Computed values

| crystal | space group | case | functional | formation energy [eV per atom] | experiment |
|---|---|---|---|---|---|
| La2CoC | Immm, orthorhombic | - | r2SCAN+rVV10 | -0.17 | - |
| alpha-Sr2VO4 | I4/mmm, tetragonal | - | r2SCAN meta-GGA | -3.04 | - |
| Fe6PbSi | P4/mmm | - | r2SCAN meta-GGA | 0.12 | - |
| Zn4Sn4O11 | P1, triclinic | - | r2SCAN meta-GGA | -1.59 | - |
| beta-BaB4O7 | - | - | r2SCAN meta-GGA | -2.81 | - |
| Ba2CuO2Br2 | I4/mmm, tetragonal | - | r2SCAN+rVV10 | -2.20 | - |
| Sn7Ge16TaO48 | C2, monoclinic | - | r2SCAN meta-GGA | -1.80 | - |
| Be5Te3Se2 | C2, monoclinic | - | r2SCAN meta-GGA | -0.63 | - |
| Ag40AlSb7S32 | Cm, monoclinic | - | r2SCANh | -0.23 | - |
| Th3P4-type Ce3S4 | - | - | r2SCAN meta-GGA | -2.40 | formation enthalpy = -1652.7 kJ/mol (298 K) |
| alpha-Ta5Si3 | I4/mcm | - | r2SCAN meta-GGA | -0.67 | formation enthalpy = -334.7 kJ/mol, or -0.4336 eV/atom (tetragonal, 298 K) |
| Zr4SiAs | Pmc21 | - | r2SCAN meta-GGA | -0.87 | - |
| Na3BiMg2O6 | C2/m, monoclinic | - | r2SCAN meta-GGA | -2.02 | - |
| zinc-blende CaS | - | - | r2SCAN meta-GGA | -2.15 | CaS (cubic, Fm-3m): formation enthalpy = -482 kJ/mol |
| Al3O3N | R-3m, rhombohedral | - | r2SCAN meta-GGA | -2.79 | - |
| LaGaSn | Cmcm, orthorhombic | no spin | r2SCAN+rVV10 | -0.55 | - |
| CrZrSbO6 | P42nm | - | r2SCAN+U | -2.57 | - |
| Sc2RuCu | P4/mmm, tetragonal | - | r2SCAN+rVV10 | -0.48 | - |
| PbGa4O7 | C2/c, monoclinic | - | r2SCAN meta-GGA | -1.92 | - |
| ZrMoAl6 | P4/mmm, tetragonal | - | r2SCAN+rVV10 | -0.41 | - |
| Ti3GeN2 | P6_3/mmc, hexagonal | - | r2SCAN meta-GGA | -1.50 | - |
| ZrGe2O6 | Pbcn, orthorhombic | - | r2SCAN meta-GGA | -2.44 | - |
| La3Ni4Ga4 | I-43m, cubic | - | r2SCAN meta-GGA | -0.57 | - |
| Bi2MgTiO6 | R3 | - | r2SCAN meta-GGA | -2.25 | - |
| Hf5GaSn3 | P6_3/mcm, hexagonal | - | r2SCAN meta-GGA | -0.53 | - |
| Ga4Te5S | Pmm2, orthorhombic | - | r2SCAN+rVV10 | -0.43 | - |
| Ti3GaO | Cmcm, orthorhombic | - | DFT-LDA | -1.56 | - |
| In9Sb8N | P1 | - | r2SCAN meta-GGA | -0.15 | - |
| Ti2MoPb | P4/mmm, tetragonal | - | DFT-LDA | -0.16 | - |
| Gd12Nb3VO28 | C2/m, monoclinic | - | r2SCAN meta-GGA | -3.52 | - |
| AgIn2SbTe2 | I-4m2 | - | r2SCAN+rVV10 | -0.28 | - |
| Y2HgO4 | C2/m, monoclinic | - | r2SCAN meta-GGA | -2.90 | - |